r2SCAN+rVV10 gives a configurationally random alloy of W(S1−xSex)2 (x = 0.25) (space group P6_3/mmc) an average W–S bond length of 2.41 Å and an average W–Se bond length of 2.53 Å. r2SCAN with HSE06 band edges predicts that nitrogen at the tin position in Sr2Sn intermetallic (space group Pnma) has an unpaired-electron count n_unp at a net charge of +1 of 0.00 and an unpaired-electron count n_unp at a net charge of 0 of 1.